{"compound": "NaCuAsO4", "space_group": "P21/c", "method": "r2SCAN", "bulk modulus [GPa]": 88}
{"compound": "Sr2MgCu2", "space_group": "Immm", "method": "r2SCAN", "bulk modulus [GPa]": 33}
{"compound": "CoPt6Cu", "space_group": "Fm-3m", "method": "r2SCAN", "bulk modulus [GPa]": 245}
{"compound": "CsK3ZnSb2", "space_group": "P63/mmc", "method": "r²SCAN+rVV10", "bulk modulus [GPa]": 15}
{"compound": "YSc4In5", "space_group": "P4/mmm", "method": "r2SCAN", "bulk modulus [GPa]": 70}
{"compound": "NiSn4", "space_group": "Ccce", "method": "r2SCAN", "bulk modulus [GPa]": 60}
{"compound": "half-Heusler ZrRhBi", "method": "r2SCAN", "bulk modulus [GPa]": 134}
{"compound": "Zr2Pd4ZnAl", "space_group": "P-3m1", "method": "r2SCAN", "bulk modulus [GPa]": 155}
{"compound": "LaNi3Cu2", "space_group": "P6/mmm", "method": "r2SCAN", "bulk modulus [GPa]": 136}
{"compound": "FeSi2", "space_group": "Cmce", "method": "r2SCAN", "bulk modulus [GPa]": 197, "expt.": "bulk modulus 243.5 GPa"}
{"compound": "Y6BiP3Se2", "space_group": "C2/m", "method": "r2SCAN", "bulk modulus [GPa]": 81}
{"compound": "Ba2NiSi3", "space_group": "P-62m", "method": "r2SCAN", "bulk modulus [GPa]": 53}
{"compound": "BaZnSnF6", "space_group": "P3", "method": "r2SCAN", "bulk modulus [GPa]": 49}
{"compound": "Nb4GaSnC2", "space_group": "P-6m2", "method": "r2SCAN", "bulk modulus [GPa]": 178}
{"compound": "Mn2RhPd9", "space_group": "P4/mmm", "method": "r2SCAN", "bulk modulus [GPa]": 174}
{"compound": "SrInAlTe4", "space_group": "P4/nbm", "method": "r²SCAN+rVV10", "bulk modulus [GPa]": 27}